DFT results

[PBEsol+D3(BJ)] GaCuBe2Se4 (I-42m): hole effective mass (harmonic mean over directions) = 0.338 mₑ, G_Hill = 39.79 GPa, Young's modulus (Voigt–Reuss–Hill average) = 102.7 GPa, single-crystal elastic constant C11 = 115.7 GPa, single-crystal elastic constant C12 = 62.45 GPa